## ZnScGaO$_4$ (P2/m)
a symmetry test for piezoelectricity results
(e$_{31}$,f²/ε)_max: 0.0 GPa
hydrostatic piezoelectric strain constant: 0.0 pC/N
maximum shear piezoelectric coefficient: 0.0 pC/N
highest piezoelectric coupling k² for thickness-shear vibration: 0.0 %